Simulation summary

With r²SCAN, we obtain for hexagonal calcium phosphide (CaP) in #189 an effective LO phonon energy ħω_LO of 38 meV. Calculations on orthorhombic calcium scandium aluminum sulfide (Ca2ScAlS5) in #36 with r²SCAN yield a highest polar longitudinal optical phonon frequency of 537 cm-1. With r²SCAN, we obtain for wurtz-stannite Ag2CdS4Si an rms displacement of Si along one axis at 0 K of 4.9 pm, an rms displacement of Si along one axis at room temperature of 10.1 pm, an rms displacement of S along one axis at 0 K of 5.4 pm, an rms displacement of S along one axis at room temperature of 12.3 pm, an rms displacement of Ag along one axis at 0 K of 5.6 pm and an rms displacement of Ag along one axis at room temperature of 18.0 pm. With r²SCAN with spin–orbit coupling, we obtain for electrons in Sr2OTe in P4/nmm a Seebeck coefficient at 600 K and a carrier concentration of 1e+18 cm⁻³ of -476 μV K⁻¹, a Seebeck coefficient at 600 K and a carrier concentration of 1e+19 cm⁻³ of -282 μV K⁻¹ and a Seebeck coefficient at 600 K and a carrier concentration of 1e+20 cm⁻³ of -113 μV K⁻¹. Calculations on triclinic F4MnO2 in #2 with r²SCAN+rVV10 (remark: has imaginary modes; without LO-TO splitting) yield a highest-frequency Γ mode without LO–TO splitting of 1642 cm-1. Calculations on CaAl2O4 in P21 with r²SCAN (remark: signs depend on the cell's orientation) yield a piezoelectric stress constant (e34) of 0.03 C/m2 and a piezoelectric stress constant (e36) of -0.11 C/m2. Calculations on p-type carriers in monoclinic C2CsN5 in #15 with r²SCAN with spin–orbit coupling (remark: The holes are so heavy that they may hop rather than move in bands, which the calculation assumes) yield a Seebeck coefficient at room temperature and a carrier concentration of 1e+18 cm⁻³ of 748 μV K⁻¹, a Seebeck coefficient at room temperature and a carrier concentration of 1e+19 cm⁻³ of 550 μV K⁻¹, a Seebeck coefficient at room temperature and a carrier concentration of 1e+20 cm⁻³ of 352 μV K⁻¹ and a Seebeck coefficient at room temperature and a carrier concentration of 1e+21 cm⁻³ of 152 μV K⁻¹. Calculations on electron transport in monoclinic BK3P2 in #15 with HSE06 with spin–orbit coupling yield a Seebeck coefficient at 600 K and a carrier concentration of 1e+18 cm⁻³ of -642 μV K⁻¹, a Seebeck coefficient at 600 K and a carrier concentration of 1e+19 cm⁻³ of -444 μV K⁻¹, a Seebeck coefficient at 600 K and a carrier concentration of 1e+20 cm⁻³ of -253 μV K⁻¹ and a Seebeck coefficient at 600 K and a carrier concentration of 1e+21 cm⁻³ of -87 μV K⁻¹.